DFT results

Task: estimate the r2SCAN result for the NaH3ZnO3 (100) surface [P42bc] (10.7 Å thick film).
Answer: E_surf 0.55 J m-2

Q: What does r2SCAN give for the Si4CGe3 (11-20) surface [P3m1] (5.5 Å thick film)?
A: The E_surf is 0.77 J m-2.

Q: What does HSE06 give for the Ru3Ir (0001) surface [P63/mmc] (8.6 Å thick film) (remark: doubtful: it includes the strain energy of another functional's geometry)?
A: The E_surf is 2.92 J m-2.

Q: What does PBEsol give for the In2STe2 (100) surface [Imm2] (4.4 Å thick film)?
A: The E_surf is 0.30 J m-2.

Task: estimate the HSE06 result for the (100) surface of Ti2Nb3N5 [C2/m] (10.2 Å film) (remark: doubtful: it includes the strain energy of another functional's geometry).
Answer: E_surf 1.60 J m-2

Q: What does MACE-MPA-0 (machine-learned potential) give for the (010) surface of BaAgSbSe3 [P21/m] (8.5 Å film)?
A: The E_surf is 0.32 J m-2.

Q: What does r2SCAN give for the Sc2SiSe (001) surface [Cmcm] (5.6 Å thick film)?
A: The E_surf is 1.29 J m-2.

Q: What does MS1 give for the Pt5Ag6 (100) surface [C2/m] (9.1 Å thick film) (remark: doubtful: it includes the strain energy of another functional's geometry)?
A: The E_surf is 1.68 J m-2.

Experimentally, Fe2O3 (R-3c) has a mean surface energy of 1.357 J/m².
Task: estimate the WC result for the Fe2O3 (0001) surface [R-3c] (6.6 Å thick film) (remark: doubtful: it includes the strain energy of another functional's geometry).
Answer: E_surf 1.75 J m-2

Task: estimate the rMS-RPBEl result for the Sc6IrSb2 (10-10) surface [P-62m] (6.6 Å thick film) (remark: doubtful: it includes the strain energy of another functional's geometry).
Answer: E_surf 1.02 J m-2

Q: What does r2SCAN give for the La2Pt3PdSn2 (11-20) surface [P3m1] (9.2 Å thick film)?
A: The E_surf is 1.08 J m-2.

Task: estimate the PBEsol result for the Ta5Nb4Pd (101) surface [P4/mmm] (12.8 Å thick film).
Answer: E_surf 2.77 J m-2

Q: What does HSE06 give for the Fe2Co3Ge (10-10) surface [P-3m1] (3.4 Å thick film) (remark: doubtful: it includes the strain energy of another functional's geometry)?
A: The E_surf is 2.28 J m-2.

Task: estimate the r2SCAN result for the ZrNiSi (001) surface [I4/mmm] (6.5 Å thick film).
Answer: E_surf 2.03 J m-2

Task: estimate the PET-OMat-S (machine-learned potential) result for the Ni2MnGa (100) surface [I4/mmm] (3.7 Å thick film).
Answer: E_surf 1.73 J m-2

Task: estimate the optPBE-vdW result for the In3AlAs4 (11-20) surface [P3m1] (10.5 Å thick film) (remark: doubtful: it includes the strain energy of another functional's geometry).
Answer: E_surf 0.52 J m-2

Q: What does r2SCAN give for the SnSi3C (010) surface [Imm2] (7.5 Å thick film)?
A: The E_surf is 1.53 J m-2.

Q: What does r2SCAN give for the (001) surface of Au5Ag2In3 [C2/c] (7.7 Å film)?
A: The E_surf is 0.79 J m-2.

Q: What does PET-OMat-S (machine-learned potential) give for the ScHfGe4 (010) surface [Amm2] (7.6 Å thick film)?
A: The E_surf is 1.41 J m-2.

Task: estimate the MACE-MPA-0 (machine-learned potential) result for the Fe3Co2 (001) surface [I4/mmm] (7.0 Å thick film).
Answer: E_surf 2.58 J m-2

Q: What does r2SCAN give for the K2CdGeSe4 (001) surface [I-42m] (13.6 Å thick film)?
A: The E_surf is 0.74 J m-2.

Task: estimate the PBEsol result for the Ca3InO (11-20) surface [P63/mmc] (13.7 Å thick film).
Answer: E_surf 0.94 J m-2

Q: What does MACE-MPA-0 (machine-learned potential) give for the SrCo2Ga5 (100) surface [Immm] (7.9 Å thick film)?
A: The E_surf is 0.99 J m-2.

Task: estimate the HSE06 result for the Hf2ZrN2 (11-20) surface [R3m] (6.4 Å thick film) (remark: doubtful: it includes the strain energy of another functional's geometry).
Answer: E_surf 2.37 J m-2